Relaxed structures from a DFT study of interstitial W in InAl3As4 (P-43m)

They can include metastable forms and reference structures, such as a clean host or a free molecule. Learned potentials proposed many of the starting structures, and made any amorphous part.

A periodic cell (Al18As24In6W, charge +6), relaxed in HSE06 with forces of up to 0.15 eV/Å left:
49
Lattice="-5.7807 -5.7807 5.7807 -5.7807 5.7807 5.7807 -5.7807 0 -11.5614" pbc="T T T"
As -7.254 1.45 -7.291
Al -8.661 -2.661 -5.771
Al -8.657 2.71 -5.772
In -5.758 0.021 -5.724
As -9.994 -4.336 -4.319
As -10.064 1.453 -4.251
As -7.231 -1.495 -4.232
Al -11.377 3.06 -3.027
Al -5.749 -2.879 -2.86
Al -8.596 0.029 -2.894
Al -2.922 -0.004 -2.873
Al -11.721 -2.725 -2.743
Al -5.559 2.742 -2.71
As -9.937 -1.572 -1.575
As -7.227 -4.24 -1.473
As -4.282 -1.479 -1.493
As -7.279 1.544 -1.508
As -15.774 -1.432 -1.428
As -13.101 1.453 -1.44
As -10.055 4.267 -1.423
Al -8.599 -2.888 0.045
W -14.437 0.03 0.006
In -11.227 -0.017 0.001
In -5.766 0.021 0.004
In -0.305 -0.011 0.011
Al -8.61 2.897 0.03
As -13.107 -1.43 1.45
As -10.014 -4.262 1.479
As -7.252 -1.473 1.506
As -4.257 1.542 1.524
As -7.297 4.342 1.511
As -1.596 -1.567 1.59
As -9.993 1.556 1.564
Al -5.974 2.745 2.726
Al -5.794 -2.878 2.873
Al -8.612 -0.001 2.89
Al -2.942 0.028 2.912
Al -14.418 0.007 3.118
As -7.327 -4.222 4.233
As -4.306 -1.499 4.246
As -10.017 -1.441 4.285
As -7.3 1.523 4.321
In -5.772 0.021 5.737
Al -8.706 -2.883 5.77
In -11.546 -0.018 5.787
Al -8.717 2.894 5.756
As -7.264 -1.508 7.218
As -10.091 1.539 7.272
Al -8.679 0.008 8.463

A periodic cell (Al18As24In6W, charge -3, net moment 1 μB), relaxed in HSE06:
49
Lattice="-5.7807 -5.7807 5.7807 -5.7807 5.7807 5.7807 -5.7807 0 -11.5614" pbc="T T T"
Al -8.548 0.026 -8.725
As -7.177 1.594 -7.403
In -5.504 0.171 -5.994
In -11.489 0.025 -5.835
Al -8.618 2.798 -5.81
Al -8.724 -2.696 -5.73
As -7.17 -1.09 -4.47
As -12.941 -1.536 -4.344
As -10.045 1.495 -4.259
As -10.153 -4.799 -3.863
W -8.347 -3.004 -3.215
Al -11.263 -2.807 -2.985
Al -2.792 0.047 -3.003
Al -5.844 -2.657 -2.861
Al -8.68 -0.083 -2.869
Al -11.716 2.705 -2.9
Al -5.737 2.793 -2.934
As -4.157 -1.406 -1.555
As -13.272 1.465 -1.523
As -7.28 1.482 -1.505
As -10.198 -1.324 -1.384
As -10.291 3.807 -1.271
Al -8.538 -2.766 -0.347
In -17.207 -0.019 -0.075
In -5.695 0.031 -0.05
Al -8.655 2.705 0.148
In -12.563 0.958 1.001
As -9.884 -4.148 1.412
As -7.206 -1.534 1.376
As -7.202 4.261 1.435
As -13.022 -1.619 1.472
As -4.178 1.516 1.457
As -10.051 1.475 1.7
Al -5.693 -2.877 2.778
Al -8.627 -0.098 2.84
Al -5.747 2.85 2.825
Al -14.658 -0.727 3.062
As -7.152 -4.274 4.206
As -9.975 -1.611 4.228
As -4.247 -1.432 4.151
As -7.257 1.464 4.204
As -4.224 4.176 4.21
As -13.523 0.968 4.358
In -11.5 -0.004 5.607
Al -8.55 -2.919 5.734
Al -8.623 2.897 5.693
As -10.005 1.464 7.172
As -7.233 4.247 7.205
Al -8.645 -0.089 8.597

A periodic cell (Al18As24In6W, charge +5, net moment 1 μB), relaxed in HSE06:
49
Lattice="-5.7807 -5.7807 5.7807 -5.7807 5.7807 5.7807 -5.7807 0 -11.5614" pbc="T T T"
As -7.312 -1.51 -10.016
As -7.387 1.484 -7.268
Al -8.695 -2.892 -5.967
In -5.617 0.19 -5.966
Al -8.729 2.894 -5.775
As -10.098 -4.274 -4.279
As -7.248 -1.495 -4.301
As -10.104 1.499 -4.311
Al -11.781 -2.883 -2.901
W -8.652 -2.882 -2.886
Al -2.861 -0.001 -2.866
Al -8.676 0.19 -2.882
Al -11.566 2.894 -2.934
Al -5.784 2.894 -2.85
As -13.056 1.49 -1.575
As -7.257 -4.289 -1.486
As -10.102 -1.505 -1.486
As -4.23 -1.481 -1.465
As -7.243 1.505 -1.465
As -10.078 4.208 -1.486
In -5.747 -0.008 0.016
Al -8.619 2.898 -0.001
Al -8.667 -2.875 0.194
In -11.724 0.183 0.169
As -13.049 -1.572 1.483
As -7.24 -1.479 1.529
As -9.96 1.482 1.488
As -4.29 1.515 1.502
As -7.312 4.272 1.528
As -10.078 -4.295 1.573
Al -5.784 -2.908 2.89
Al -14.457 -0.178 2.884
Al -8.62 -0.004 2.926
Al -2.942 -0.003 2.854
Al -11.349 2.902 2.891
Al -5.786 2.867 2.887
As -10.027 -1.518 4.231
As -4.32 -1.482 4.249
As -7.302 -4.229 4.27
As -7.276 1.517 4.278
In -5.977 5.589 5.587
Al -8.701 -2.909 5.788
In -5.814 -0.007 5.755
Al -8.641 2.872 5.779
In -11.352 -0.195 5.972
As -7.333 -1.474 7.24
As -10.043 1.553 7.296
Al -8.702 -0.004 8.645
As -10.031 -1.518 10.028

A periodic cell (Al18As24In6W, charge +3, net moment 3 μB), relaxed in DD-RSH-CAM with forces of up to 0.14 eV/Å left:
49
Lattice="-5.7807 -5.7807 5.7807 -5.7807 5.7807 5.7807 -5.7807 0 -11.5614" pbc="T T T"
As -7.281 -1.493 -10.01
As -7.302 1.533 -7.25
Al -8.841 -2.732 -5.896
In -5.789 0.041 -5.763
Al -8.704 2.943 -5.778
As -10.007 -4.285 -4.277
As -7.289 -1.557 -4.274
As -10.068 1.532 -4.27
As -13.068 -1.477 -4.248
Al -11.596 -2.899 -2.9
Al -8.663 0.047 -2.914
Al -2.863 0.058 -2.886
Al -11.595 2.872 -2.868
Al -5.649 -2.733 -2.737
As -7.25 -4.284 -1.551
As -9.924 -1.623 -1.638
As -7.3 1.535 -1.518
As -4.19 -1.394 -1.402
As -13.115 1.508 -1.378
As -10.15 4.203 -1.413
In -11.39 -0.18 -0.19
Al -8.655 -2.906 0.022
In -5.809 0.056 0.033
Al -8.685 2.879 0.024
As -10.076 -4.248 1.522
As -7.32 -1.477 1.495
As -13.076 -1.379 1.513
W -13.039 1.479 1.476
As -10.183 1.506 1.52
As -4.285 1.538 1.519
As -7.326 4.289 1.504
Al -5.83 -2.89 2.873
Al -11.558 -2.837 2.915
Al -8.723 -0.017 2.915
Al -2.888 0.053 2.882
Al -5.818 2.891 2.88
Al -14.587 -0.111 3.044
As -4.384 -1.392 4.196
As -7.343 1.527 4.249
As -7.27 -4.254 4.318
As -10.045 -1.523 4.299
As -4.303 4.253 4.265
Al -8.663 -2.884 5.815
In -11.516 -0.043 5.81
In -5.845 0.062 5.793
Al -8.652 2.885 5.825
In -5.784 5.734 5.76
As -10.062 1.519 7.314
Al -8.715 -0.018 8.708

A periodic cell (Al18As24In6W, charge +2, net moment 2 μB), relaxed in DD-RSH-CAM with forces of up to 0.12 eV/Å left:
49
Lattice="-5.7807 -5.7807 5.7807 -5.7807 5.7807 5.7807 -5.7807 0 -11.5614" pbc="T T T"
As -7.286 -1.488 -10.013
As -7.303 1.53 -7.259
Al -8.835 -2.734 -5.877
In -5.799 0.024 -5.76
Al -8.709 2.922 -5.781
In -11.559 5.758 -5.778
As -10.03 -4.243 -4.282
As -7.297 -1.553 -4.268
As -10.079 1.531 -4.257
As -13.09 -1.467 -4.239
Al -11.598 -2.886 -2.896
Al -8.663 0.038 -2.906
Al -2.878 0.059 -2.874
Al -14.483 0.013 -2.826
Al -11.59 2.895 -2.849
Al -5.713 -2.746 -2.705
As -9.954 -1.594 -1.608
As -7.265 -4.242 -1.484
As -7.323 1.536 -1.488
As -10.114 4.264 -1.452
As -4.217 -1.395 -1.403
As -13.105 1.537 -1.367
In -11.455 -0.199 -0.14
Al -8.679 -2.883 0.048
In -5.827 0.052 0.049
Al -8.721 2.901 0.029
As -10.091 -4.253 1.536
As -13.092 -1.461 1.52
As -7.344 -1.459 1.531
W -13.054 1.479 1.498
As -10.219 1.537 1.52
As -4.3 1.546 1.526
As -7.336 4.286 1.524
Al -11.575 -2.854 2.932
Al -5.836 -2.875 2.89
Al -8.764 0.02 2.914
Al -2.893 0.056 2.88
Al -5.828 2.898 2.902
Al -14.502 -0.06 2.997
As -4.38 -1.385 4.211
As -7.28 -4.25 4.325
As -10.067 -1.508 4.307
As -7.36 1.53 4.269
As -4.304 4.268 4.276
Al -8.679 -2.872 5.818
In -11.548 -0.029 5.822
In -5.852 0.062 5.804
Al -8.675 2.897 5.835
As -10.076 1.52 7.329

A periodic cell (Al18As24In6W, charge +1, net moment 1 μB), relaxed in DD-RSH-CAM with forces of up to 0.11 eV/Å left:
49
Lattice="-5.7807 -5.7807 5.7807 -5.7807 5.7807 5.7807 -5.7807 0 -11.5614" pbc="T T T"
As -7.307 -1.502 -10.012
As -7.308 1.539 -7.264
Al -8.783 -2.745 -5.783
In -5.784 0.046 -5.769
Al -8.703 2.927 -5.766
In -11.568 5.755 -5.758
As -10.067 -4.255 -4.262
As -7.3 -1.465 -4.26
As -10.099 1.547 -4.249
Al -11.599 -2.876 -2.901
Al -2.885 0.047 -2.872
Al -8.676 0.061 -2.897
Al -5.766 -2.744 -2.79
Al -14.478 0.016 -2.821
Al -11.611 2.894 -2.827
As -9.962 -1.583 -1.599
As -7.27 -4.255 -1.497
As -7.321 1.551 -1.479
As -10.105 4.272 -1.46
As -4.242 -1.433 -1.439
As -13.11 1.523 -1.367
In -11.453 -0.181 -0.122
Al -8.653 -2.883 0.027
In -5.82 0.037 0.027
Al -8.73 2.905 0.04
As -10.066 -4.24 1.53
As -13.086 -1.458 1.52
As -7.32 -1.471 1.533
W -13.057 1.491 1.493
As -10.193 1.525 1.52
As -4.303 1.532 1.525
As -7.326 4.285 1.525
Al -11.576 -2.852 2.915
Al -5.821 -2.881 2.902
Al -8.752 0.016 2.897
Al -2.903 0.042 2.897
Al -5.823 2.897 2.905
Al -14.512 -0.045 2.96
As -7.285 -4.258 4.324
As -10.066 -1.506 4.3
As -4.344 -1.43 4.25
As -7.348 1.519 4.273
As -4.306 4.271 4.286
Al -8.684 -2.875 5.815
In -11.562 -0.021 5.806
In -5.833 0.046 5.803
Al -8.685 2.891 5.823
As -7.319 -1.465 7.317
As -10.077 1.512 7.324

A periodic cell (Al18As24In6W), relaxed in DD-RSH-CAM with forces of up to 0.10 eV/Å left:
49
Lattice="-5.7807 -5.7807 5.7807 -5.7807 5.7807 5.7807 -5.7807 0 -11.5614" pbc="T T T"
Al -8.66 0.004 -8.679
As -7.293 1.507 -7.276
Al -8.731 -2.842 -5.816
In -5.782 -0.012 -5.777
Al -8.662 2.919 -5.78
In -11.533 5.76 -5.781
As -10.06 -4.271 -4.261
As -7.294 -1.512 -4.267
As -10.056 1.524 -4.28
As -13.053 4.264 -4.267
Al -11.577 -2.907 -2.902
Al -14.452 -0.006 -2.867
Al -8.649 0.024 -2.918
Al -2.873 0.008 -2.902
Al -11.571 2.867 -2.866
Al -5.738 -2.842 -2.839
As -9.971 -1.577 -1.592
As -7.278 -4.269 -1.505
As -4.242 -1.475 -1.48
As -13.099 1.514 -1.466
As -7.283 1.526 -1.514
As -10.076 4.248 -1.485
In -11.443 -0.124 -0.132
Al -8.656 -2.912 0.007
In -5.797 0.005 -0.003
Al -8.69 2.873 0.005
As -10.059 -4.274 1.51
As -13.078 -1.462 1.515
As -7.296 -1.505 1.509
W -13.035 1.466 1.472
As -10.096 1.513 1.515
As -4.28 1.501 1.503
As -7.289 4.263 1.494
Al -11.559 -2.862 2.875
Al -5.788 -2.902 2.876
Al -14.502 -0.03 2.947
Al -8.704 -0.004 2.881
Al -5.793 2.878 2.887
As -4.306 -1.476 4.248
As -7.268 -4.287 4.282
As -10.044 -1.524 4.274
As -7.304 1.494 4.27
As -4.275 4.256 4.263
Al -8.664 -2.905 5.782
In -11.55 -0.02 5.762
In -5.791 0.01 5.791
Al -8.662 2.881 5.794
As -7.295 -1.507 7.289
As -10.054 1.489 7.287

A periodic cell (Al18As24In6W, charge -1, net moment 1 μB), relaxed in DD-RSH-CAM:
49
Lattice="-5.7807 -5.7807 5.7807 -5.7807 5.7807 5.7807 -5.7807 0 -11.5614" pbc="T T T"
As -7.299 1.502 -7.291
As -10.045 4.251 -7.289
Al -8.736 -2.849 -5.806
In -5.788 0.013 -5.77
Al -8.649 2.898 -5.767
In -11.543 5.751 -5.791
As -10.064 -4.279 -4.273
As -13.072 -1.512 -4.262
As -7.294 -1.513 -4.267
As -10.065 1.517 -4.283
As -13.044 4.258 -4.258
Al -11.567 -2.924 -2.899
Al -8.645 0.039 -2.921
Al -2.857 0.005 -2.889
Al -5.747 -2.848 -2.834
Al -11.568 2.847 -2.849
As -9.967 -1.581 -1.596
As -7.265 -4.276 -1.5
As -4.244 -1.466 -1.482
As -13.119 1.512 -1.471
As -7.283 1.52 -1.504
As -10.085 4.25 -1.475
In -11.426 -0.093 -0.149
Al -8.66 -2.931 -0.004
In -5.793 0.001 0.01
Al -8.706 2.855 0.004
As -10.045 -4.279 1.517
As -13.07 -1.464 1.506
As -7.306 -1.511 1.503
W -13.036 1.45 1.472
As -10.091 1.512 1.534
As -4.279 1.521 1.499
As -7.3 4.259 1.489
Al -11.573 -2.881 2.864
Al -5.783 -2.876 2.876
Al -8.693 -0.009 2.891
Al -2.888 0.003 2.863
Al -5.79 2.904 2.886
Al -14.505 -0.026 2.952
As -4.298 -1.464 4.248
As -7.263 -4.269 4.281
As -10.052 -1.527 4.26
As -7.301 1.511 4.268
Al -8.664 -2.88 5.777
In -11.542 -0.032 5.773
In -5.804 0.004 5.786
Al -8.66 2.907 5.792
As -10.054 1.503 7.282
Al -8.684 -0.012 8.683

A periodic cell (Al18As24In6W, charge +4, net moment 2 μB), relaxed in DD-RSH-CAM:
49
Lattice="-5.7807 -5.7807 5.7807 -5.7807 5.7807 5.7807 -5.7807 0 -11.5614" pbc="T T T"
As -7.308 -1.513 -10.02
As -7.372 1.484 -7.281
Al -8.683 -2.88 -5.935
In -5.63 0.164 -5.943
Al -8.712 2.889 -5.776
As -10.097 -4.306 -4.304
As -7.232 -1.469 -4.327
As -10.089 1.504 -4.301
Al -11.741 -2.887 -2.898
W -8.669 -2.871 -2.887
Al -2.868 -0.004 -2.864
Al -8.668 0.143 -2.896
Al -11.56 2.891 -2.924
Al -5.79 2.888 -2.858
As -13.066 1.495 -1.57
As -7.249 -4.311 -1.473
As -15.807 -1.522 -1.533
As -10.119 -1.484 -1.452
As -4.241 -1.484 -1.469
As -7.262 1.505 -1.475
As -10.068 4.215 -1.492
In -5.761 -0.001 0.011
Al -8.633 2.893 0
Al -8.669 -2.882 0.161
In -11.705 0.17 0.151
As -13.049 -1.563 1.482
As -7.252 -1.482 1.525
As -9.975 1.491 1.505
As -4.288 1.514 1.502
As -7.315 4.268 1.53
As -10.067 -4.294 1.571
Al -5.785 -2.899 2.889
Al -14.45 -0.149 2.886
Al -8.629 -0.005 2.922
Al -2.938 -0.006 2.857
Al -11.393 2.899 2.898
Al -5.785 2.87 2.889
As -10.034 -1.521 4.235
As -7.301 -4.232 4.27
As -4.313 -1.485 4.251
As -7.28 1.515 4.279
In -5.948 5.611 5.609
Al -8.697 -2.904 5.788
In -5.801 0 5.763
Al -8.648 2.877 5.777
In -11.387 -0.169 5.946
As -7.321 -1.481 7.247
As -10.045 1.548 7.296
Al -8.695 -0.005 8.645

A periodic cell (Al18As24In6W, charge -2, net moment 2 μB), relaxed in DD-RSH-CAM with forces of up to 0.17 eV/Å left:
49
Lattice="-5.7807 -5.7807 5.7807 -5.7807 5.7807 5.7807 -5.7807 0 -11.5614" pbc="T T T"
As -7.253 1.475 -7.334
In -5.648 0.012 -5.871
Al -8.638 -2.922 -5.818
In -11.507 -0.022 -5.787
Al -8.632 2.805 -5.811
As -10.282 -4.267 -4.423
As -7.373 -1.223 -4.422
As -10.075 1.532 -4.278
W -8.177 -3.334 -3.202
Al -11.559 -2.875 -2.917
Al -8.699 0.042 -2.876
Al -2.854 -0.011 -2.934
Al -5.791 2.834 -2.899
Al -11.591 2.869 -2.909
As -9.988 -1.577 -1.571
As -13.058 1.463 -1.596
As -10.04 4.218 -1.577
As -4.232 -1.51 -1.534
As -7.276 1.51 -1.489
As -7.485 -4.596 -1.139
Al -8.684 -2.888 0.015
In -5.756 -0.024 -0.047
Al -8.614 2.926 -0.021
In -12.339 0.829 0.853
As -13.007 -1.648 1.424
As -10.048 -4.276 1.531
As -7.235 -1.525 1.476
As -9.879 1.498 1.486
As -4.249 1.485 1.461
As -7.207 4.274 1.499
Al -14.437 -0.101 2.775
Al -5.752 -2.895 2.865
Al -8.59 -0.024 2.856
Al -2.879 -0.011 2.867
Al -11.477 2.839 2.862
Al -5.766 2.835 2.86
As -7.247 -4.309 4.231
As -9.974 -1.579 4.194
As -4.258 -1.518 4.244
As -4.205 4.184 4.203
As -7.25 1.473 4.281
Al -8.62 -2.93 5.742
Al -8.656 2.874 5.75
In -5.781 5.626 5.661
In -11.375 -0.083 5.77
As -7.284 -1.507 7.234
As -10.007 1.508 7.29
As -7.304 4.248 7.26
Al -8.642 -0.022 8.632

A periodic cell (Al18As24In6W, charge -4, net moment 2 μB), relaxed in DD-RSH-CAM with forces of up to 0.12 eV/Å left:
49
Lattice="-5.7807 -5.7807 5.7807 -5.7807 5.7807 5.7807 -5.7807 0 -11.5614" pbc="T T T"
Al -8.639 -0.15 -8.647
As -9.963 -1.679 -7.202
As -7.383 1.412 -7.216
In -11.511 -0.129 -5.794
In -5.778 -0.135 -5.841
Al -8.676 2.843 -5.775
In -11.189 -5.543 -5.48
Al -8.833 -3.394 -5.509
As -7.333 -1.607 -4.321
As -10.071 1.442 -4.297
As -12.92 4.3 -4.32
As -10.562 -3.637 -3.747
Al -5.766 -2.841 -2.892
Al -8.643 -0.033 -2.913
Al -2.752 -0.03 -2.901
Al -11.47 2.858 -2.881
Al -12.076 -2.338 -2.337
As -7.33 -4.309 -1.678
As -13.207 1.652 -1.735
As -9.944 4.384 -1.679
As -7.192 1.5 -1.587
As -4.201 -1.499 -1.527
As -10.029 -1.313 -1.296
W -14.227 -0.219 -0.192
Al -8.633 2.941 -0.156
Al -8.629 -2.923 -0.084
In -5.762 -0.032 -0.03
In -11.613 0.08 0.262
As -9.936 -4.408 1.416
As -7.213 4.231 1.428
As -7.28 -1.533 1.485
As -4.222 1.41 1.502
As -9.957 1.635 1.521
As -13.257 -1.797 1.792
Al -14.663 0.331 2.35
Al -11.398 -2.939 2.738
Al -5.758 2.8 2.844
Al -5.783 -2.873 2.935
Al -8.642 0.014 2.855
As -4.339 4.214 4.148
As -9.993 -1.545 4.234
As -7.159 -4.366 4.342
As -7.254 1.456 4.29
In -11.583 0.013 5.632
Al -8.626 -2.964 5.756
Al -8.591 2.923 5.792
As -7.453 -1.417 7.243
As -10.154 1.577 7.181
Al -8.791 0.075 8.579

A periodic cell (Al18As24In6W, charge +6), relaxed in DD-RSH-CAM with forces of up to 0.11 eV/Å left:
49
Lattice="-5.7807 -5.7807 5.7807 -5.7807 5.7807 5.7807 -5.7807 0 -11.5614" pbc="T T T"
As -7.254 1.45 -7.293
Al -8.661 -2.665 -5.772
Al -8.657 2.71 -5.773
In -5.76 0.021 -5.724
As -9.991 -4.336 -4.318
As -7.233 -1.497 -4.231
As -10.064 1.454 -4.249
Al -11.38 3.055 -3.022
Al -5.749 -2.88 -2.861
Al -8.596 0.028 -2.894
Al -2.923 -0.003 -2.873
Al -11.717 -2.73 -2.748
Al -5.562 2.749 -2.717
As -9.935 -1.576 -1.579
As -7.229 -4.239 -1.475
As -4.283 -1.479 -1.493
As -7.281 1.55 -1.513
As -15.772 -1.434 -1.428
As -13.104 1.452 -1.442
As -10.054 4.265 -1.423
Al -8.599 -2.886 0.044
W -14.437 0.029 0.006
In -11.232 -0.019 -0.001
In -5.766 0.026 0.003
In -0.302 -0.013 0.015
Al -8.61 2.898 0.031
As -13.11 -1.432 1.45
As -10.014 -4.261 1.478
As -7.251 -1.473 1.506
As -4.255 1.548 1.528
As -7.297 4.343 1.513
As -1.598 -1.571 1.594
As -9.992 1.555 1.564
Al -5.971 2.751 2.732
Al -5.793 -2.879 2.874
Al -8.611 0 2.891
Al -2.941 0.027 2.913
Al -14.418 0.005 3.116
As -7.327 -4.223 4.233
As -4.305 -1.501 4.246
As -10.017 -1.44 4.284
As -7.299 1.525 4.322
In -5.771 0.021 5.738
Al -8.705 -2.882 5.767
In -11.547 -0.015 5.787
Al -8.717 2.895 5.757
As -7.264 -1.51 7.218
As -10.089 1.54 7.274
Al -8.678 0.006 8.466

A periodic cell (Al18As24In6W, charge -3, net moment 1 μB), relaxed in DD-RSH-CAM:
49
Lattice="-5.7807 -5.7807 5.7807 -5.7807 5.7807 5.7807 -5.7807 0 -11.5614" pbc="T T T"
Al -8.548 0.024 -8.725
As -7.179 1.593 -7.403
In -5.503 0.169 -5.995
In -11.488 0.027 -5.835
Al -8.619 2.798 -5.812
Al -8.721 -2.7 -5.732
As -7.173 -1.091 -4.467
As -12.941 -1.536 -4.344
As -10.045 1.499 -4.258
As -10.144 -4.791 -3.865
W -8.35 -2.994 -3.212
Al -11.267 -2.805 -2.982
Al -2.792 0.046 -3.002
Al -5.843 -2.66 -2.865
Al -8.683 -0.076 -2.866
Al -11.719 2.704 -2.9
Al -5.736 2.792 -2.933
As -4.158 -1.409 -1.557
As -13.269 1.456 -1.522
As -7.282 1.485 -1.503
As -10.203 -1.318 -1.379
As -10.292 3.801 -1.27
Al -8.542 -2.764 -0.343
In -17.205 -0.014 -0.076
In -5.695 0.032 -0.05
Al -8.656 2.704 0.151
In -12.562 0.953 1
As -9.883 -4.148 1.413
As -7.205 -1.535 1.376
As -7.201 4.263 1.432
As -13.019 -1.623 1.469
As -4.177 1.517 1.458
As -10.052 1.468 1.698
Al -5.692 -2.878 2.778
Al -8.626 -0.102 2.842
Al -5.749 2.85 2.824
Al -14.657 -0.731 3.062
As -7.153 -4.273 4.205
As -9.976 -1.613 4.23
As -4.245 -1.434 4.152
As -7.258 1.463 4.203
As -4.226 4.175 4.21
As -13.521 0.976 4.348
In -11.499 0.002 5.604
Al -8.55 -2.919 5.734
Al -8.622 2.897 5.692
As -10.003 1.465 7.173
As -7.231 4.249 7.204
Al -8.647 -0.093 8.596

A periodic cell (Al18As24In6W, charge +5, net moment 1 μB), relaxed in DD-RSH-CAM with forces of up to 0.10 eV/Å left:
49
Lattice="-5.7807 -5.7807 5.7807 -5.7807 5.7807 5.7807 -5.7807 0 -11.5614" pbc="T T T"
As -7.312 -1.509 -10.013
As -7.392 1.484 -7.268
Al -8.694 -2.893 -5.967
In -5.62 0.189 -5.963
Al -8.729 2.895 -5.774
As -10.101 -4.276 -4.281
As -7.244 -1.494 -4.304
As -10.104 1.498 -4.31
Al -11.782 -2.883 -2.9
W -8.653 -2.883 -2.886
Al -2.861 -0.001 -2.864
Al -8.676 0.185 -2.882
Al -11.565 2.894 -2.933
Al -5.785 2.894 -2.85
As -13.056 1.489 -1.577
As -7.253 -4.291 -1.483
As -10.104 -1.506 -1.484
As -4.228 -1.481 -1.465
As -7.243 1.503 -1.466
As -10.079 4.207 -1.485
In -5.747 -0.008 0.016
Al -8.619 2.898 -0.003
Al -8.667 -2.877 0.192
In -11.719 0.181 0.167
As -13.049 -1.571 1.483
As -7.241 -1.48 1.529
As -9.956 1.482 1.488
As -4.289 1.516 1.503
As -7.314 4.272 1.529
As -10.078 -4.295 1.576
Al -5.784 -2.907 2.89
Al -14.458 -0.177 2.884
Al -8.619 -0.004 2.926
Al -2.944 -0.004 2.855
Al -11.347 2.9 2.89
Al -5.785 2.869 2.887
As -10.027 -1.517 4.228
As -4.32 -1.483 4.249
As -7.303 -4.226 4.271
As -7.277 1.519 4.277
In -5.974 5.592 5.59
Al -8.703 -2.907 5.787
In -5.815 -0.007 5.756
Al -8.639 2.874 5.779
In -11.356 -0.192 5.969
As -7.335 -1.475 7.24
As -10.042 1.555 7.296
Al -8.703 -0.003 8.644
As -10.029 -1.518 10.028
